Calculated properties

When Nb_W in a sheet of WTe2 (tungsten ditelluride) (12.5% Nb) is calculated with GGA-PBEsol, the work function is 4.56 eV.
When the ordered Zr0.2Ti0.8N (001) surface (I4/m) (8.6 Å film) is calculated with r²SCAN, the work function is 2.47 eV.